Computed values

When Pb8Sn2Se3S3Te4 [Amm2] is calculated with HSE06 (remark: doubtful: it includes the strain energy of another functional's geometry), the ΔE_mix vs. I4mm Pb4SnSe3Te2 and I4mm Pb4SnS3Te2 is 8.193 meV atom⁻¹. We ran r2SCAN on Pb4SnSe2STe2 [Amm2] (remark: doubtful: the cell and its end members may not have kept one structure) and found that its ΔE_mix vs. I4mm Pb4SnSe3Te2 and I4mm Pb4SnS3Te2 is 4.472 meV atom⁻¹.